Simulation summary

Formula & System & Functional & Remark & Result \\
\hline
gaseous AuMe(CNMe) & name: methyl(methyl isocyanide)gold & r2SCAN-D4//ωB97X-D3(BJ) & not checked against measurements & IE_v 8.53 eV; first adiabatic ionization energy 8.34 eV; adiabatic electron affinity (EA_a) 0.22 eV; E(neutral) − E(anion) at the anion's equilibrium geometry 1.15 eV \\
gaseous SiH2(NMe2)2 & name: bis(dimethylamino)silane & B2GP-PLYP-D3(BJ)//ωB97X-D3(BJ) & not checked against measurements & IE_v 8.28 eV; first adiabatic ionization energy 7.53 eV \\